Simulation summary

[r²SCAN+rVV10 with HSE06 band edges] film of orthorhombic Na₂PtO₂ (001) on t-HfO₂ (100), fit 3: valence-band offset (Na₂PtO₂ minus HfO₂) = 2.19 eV, conduction-band offset (Na₂PtO₂ minus HfO₂) = -0.923 eV
[r²SCAN+rVV10] orthorhombic Ba₂ZnSb₂ (011) grown on rhombohedral InSe (0001), fit 2: work of separation W_sep = 0.318 J/m2, shortest distance across the interface = 3.28 Å, interface dipole Δ = -0.691 eV
[r²SCAN+rVV10] Fm-3m YSb(100) on Fm-3m PbS(100), fit 2 (remark: this method failed a lab check: work of separation): work of separation W_sep = 0.516 J/m2
[r²SCAN+rVV10] hexagonal Li₃As (0001) grown on hexagonal Si₃N₄ (101̄0): work of separation W_sep = 2.21 J/m2, shortest distance across the interface = 1.86 Å, interface dipole Δ = -2.60 eV
[an optimally tuned hybrid (PBE-based, with a spin-orbit correction)] chalcopyrite magnesium germanium phosphide: calculated band gap indirectness (E_dir − Eg) from the optimally tuned hybrid = 0.00 eV
[r²SCAN+rVV10] tetragonal Ca₂ZnN₂ (001) grown on hexagonal MoTe₂ (0001): work of separation W_sep = 0.513 J/m2, shortest distance across the interface = 3.30 Å, interface dipole Δ = -1.96 eV
[r²SCAN+rVV10 with HSE06 band edges] Pm-3m YZn(100) on P4/nmm Ba2OTe(001) (remark: this method failed a lab check: a barrier's change between two metals on one substrate): n-type Schottky barrier = 0.651 eV, p-type Schottky barrier = 1.76 eV
[r²SCAN+rVV10 with HSE06 band edges] film of cubic CuCl (110) on tetragonal MgF₂ (110): valence-band offset (CuCl minus MgF₂) = 5.41 eV, conduction-band offset (CuCl minus MgF₂) = -1.86 eV
[r²SCAN+rVV10] orthorhombic Bi₂TeO₅ (100) grown on rhombohedral MoS₂ (0001): work of separation W_sep = 0.355 J/m2, shortest distance across the interface = 3.21 Å, interface dipole Δ = -0.113 eV
[r²SCAN+rVV10 with HSE06 band edges] P-4m2 Ga2AsP(100) [zincblende (110)] on C2/m ZnV2O6(001): valence-band offset (Ga₂AsP minus ZnV₂O₆) = 2.31 eV, conduction-band offset (Ga₂AsP minus ZnV₂O₆) = 0.488 eV
[r²SCAN+rVV10] tetragonal CaMoO₄ (001) grown on hexagonal CdSe (112̄0): work of separation W_sep = 0.508 J/m2, shortest distance across the interface = 2.39 Å, interface dipole Δ = -0.390 eV
[r²SCAN+rVV10] monoclinic Mg₃P₂O₈ (011) grown on cubic antiperovskite Sr₃BiN (110): work of separation W_sep = 0.977 J/m2, shortest distance across the interface = 1.97 Å, interface dipole Δ = 1.22 eV
[r²SCAN+rVV10 with HSE06 band edges] Pm-3m CoAl(110) on Pmn21 Te2SO7(110), fit 2 (remark: this method failed a lab check: a barrier's change between two metals on one substrate): n-type Schottky barrier = 2.23 eV, p-type Schottky barrier = 2.60 eV
[r²SCAN+rVV10 with HSE06 band edges] 2D heterostructure YOBr/antimonene: conduction-band offset (YOBr minus antimonene) = 1.22 eV
[r²SCAN+rVV10 with HSE06 band edges] Fm-3m BaF2(110) on F-43m BeSe(110): valence-band offset (BaF₂ minus BeSe) = -4.04 eV, conduction-band offset (BaF₂ minus BeSe) = 1.45 eV
[r²SCAN+rVV10] Pnma PtSi(011) on Fm-3m Au(111): work of separation W_sep = 2.32 J/m2, shortest distance across the interface = 2.38 Å, V_CPD = -0.130 eV
[r²SCAN+rVV10] body-centered cubic K (110) grown on zircon-type HfSiO₄ (100): shortest distance across the interface = 2.55 Å, interface dipole Δ = -1.11 eV
[r²SCAN+rVV10] body-centered cubic Na (100) grown on NaCl-type NdTe (100): work of separation W_sep = 0.411 J/m2, shortest distance across the interface = 3.05 Å, V_CPD = -0.484 eV
[r²SCAN+rVV10] P42/mnm RuO2(100) on Pnma CaTiO3(001) (remark: this method failed a lab check: work of separation): work of separation W_sep = 1.84 J/m2
[r²SCAN+rVV10 with HSE06 band edges] α-Ta (110) on rhombohedral ZnSnF₆ (011̄2) (remark: this method failed a lab check: a barrier's change between two metals on one substrate): n-type Schottky barrier = 0.157 eV, p-type Schottky barrier = 6.17 eV
[r²SCAN+rVV10] P42/mnm IrO2(100) on Pmc21 AlGaN2(100) [wurtzite (11-20)] (remark: this method failed a lab check: work of separation): work of separation W_sep = 2.53 J/m2
[r²SCAN+rVV10 with HSE06 band edges] film of trigonal CaZn₂P₂ (101̄1) on cubic Xe (111): valence-band offset (CaZn₂P₂ minus Xe) = 4.29 eV, conduction-band offset (CaZn₂P₂ minus Xe) = -1.18 eV
[r²SCAN] hexagonal HfTi₃ (P6₃/mmc): work of adhesion Wad on Cu(111) (r2SCAN) = 3.16 J/m2, interfacial energy with Cu(111) (r2SCAN) = 0.54 J/m2, r2SCAN wetting ratio with Cu(111) = 1.009
[r²SCAN+rVV10] tetragonal Ti₅Se₄ (100) grown on cubic SrPd₂ (110): work of separation W_sep = 1.58 J/m2, shortest distance across the interface = 2.39 Å, V_CPD = -0.413 eV
[r²SCAN+rVV10] Au (111) on top of Ta₂O₅ (100) (B-type pentoxide structure) (remark: this method failed a lab check: a work of adhesion's change between two substrates): work of separation W_sep = 0.590 J/m2, work of adhesion Wad (at most 2γ_metal) = 0.594 J/m2, Young contact angle θY = 121 deg
[r²SCAN] monoclinic Co₄Al₅Si (C2/m): mean atomic volume = 12.9 Å³ per atom
[r²SCAN+rVV10] Ia-3 Sc2O3(110) on I-42d SiO2(100): shortest distance across the interface = 1.61 Å
[r²SCAN with HSE06 band edges] Y₃Ge₅/Ge (111) interface: n-type Schottky barrier = 0.142 eV, p-type Schottky barrier = 0.510 eV
[r²SCAN+rVV10] γ-Mg₂GeO₄ (111) grown on hexagonal Ba₄Ta₂O₉ (0001): work of separation W_sep = 1.60 J/m2, shortest distance across the interface = 2.04 Å, interface dipole Δ = 3.37 eV
[r²SCAN+rVV10 with HSE06 band edges] Pd (111) on top of ZrO₂ (001) (tetragonal zirconia structure): n-type Schottky barrier = 1.79 eV
[r²SCAN+rVV10] fcc Cu (110) grown on hexagonal MnTe (101̄2): shortest distance across the interface = 2.44 Å, interface dipole Δ = 0.404 eV
[r²SCAN+rVV10] tetragonal Fe₂B (101) grown on hexagonal La (0001): work of separation W_sep = 2.94 J/m2, shortest distance across the interface = 2.56 Å, V_CPD = 0.859 eV